Simulation summary

crystal  functional  film–substrate separation [angstrom]
Pd(111)/Mo5Si3(101) (W5Si3 type) interface  r²SCAN+rVV10  1.82
Sn(100)/Sr-terminated SrHfO3(010) (orthorhombic perovskite type) interface  r²SCAN+rVV10  2.76
Co(0001)/N-terminated MoN(11−20) (δ-MoN type) interface  r²SCAN+rVV10  0.98
Na(110)/Hf-terminated SrHfO3(101) (orthorhombic perovskite type) interface  r²SCAN+rVV10  2.00
Rh(001)/SiC(10−10) (4H structure) interface  r²SCAN+rVV10  1.59
Zn(0001)/Y2O3(110) (bixbyite type) interface  r²SCAN+rVV10  2.48
Ru(0001) on TiC(110) (rock salt structure)  r²SCAN+rVV10  1.41
Al3Sc(111)/Al2O3(11−20) (corundum structure) interface  r²SCAN+rVV10  1.70
CuZn(110) on ZrO2(101) (tetragonal zirconia structure)  r²SCAN+rVV10  2.27
NiAl(110) on ZrO2(100) (polar orthorhombic hafnia structure)  r²SCAN+rVV10  1.69
Ag(111)/Mo2C(101) (ζ-Fe2N type) interface  r²SCAN+rVV10  2.05
Rh(001)/TiO2-terminated SrTiO3(001) (cubic perovskite type) interface  r²SCAN+rVV10  2.14
Au(111)/CaSnO3(001) (orthorhombic perovskite type) interface  r²SCAN+rVV10  2.04
Zn(0001) on HfO2(−111) (baddeleyite structure)  r²SCAN+rVV10  2.25
Ti(0001) on TiSi(210) (FeB structure)  r²SCAN+rVV10  1.90
Ni(001) on PtSi(111) (MnP structure)  r²SCAN+rVV10  1.70
Ir(001)/ZnGa2O4(001) (spinel type) interface  r²SCAN+rVV10  1.78
Cu(001)/MgO(001) (rock salt type) interface  r²SCAN+rVV10  2.56
La(001) on NiSi2(111) (fluorite structure)  r²SCAN+rVV10  1.88
Ni(001)/Ti2N(110) (anti-rutile type) interface  r²SCAN+rVV10  1.25
Tl(0001)/HfO2(111) (baddeleyite structure) interface  r²SCAN+rVV10  2.41
Sn(100) on BaF2(111) (fluorite structure)  r²SCAN+rVV10  2.50
CuZn(110)/ZnO(11−20) (wurtzite type) interface  r²SCAN+rVV10  2.12
La(111) on YOF(0001) (rhombohedral oxyfluoride structure)  r²SCAN+rVV10  2.50